Formula & Functional & Remark & Log10 of the backward rate constant in s⁻¹ (300 °C, per site at unit coverages) \\
\hline
reaction of adsorbed RuF5 with adsorbed BH2 to form adsorbed RuF4 and BH2F on Ru(0001) & harmonic transition-state theory on rev-vdW-DF2 & this method missed its lab check on barriers; a bond is so stretched that an adsorbate may be little more than its pieces; further bonds break past the saddle & -3.9 \\
the reaction CH2C* → CH2* + C* on Si/Ti-terminated C54-TiSi2(131) (axes a < b < c) & harmonic transition-state theory on RPBE//rev-vdW-DF2 & the surface itself rearranges & 2.6 \\
Mo(NO)_ads → Mo_ads + NO_ads on molybdenum (110) & harmonic transition-state theory on rev-vdW-DF2 & this method missed its lab check on barriers & 7.8 \\
elementary step SiBr$_2$* + * → SiBr* + Br* on tetragonal MoSi$_2$(112) with Si termination & harmonic transition-state theory on optB88-vdW//rev-vdW-DF2 & the same calculation in rev-vdW-DF2 missed its lab check on barriers; the surface itself rearranges & 8.4 \\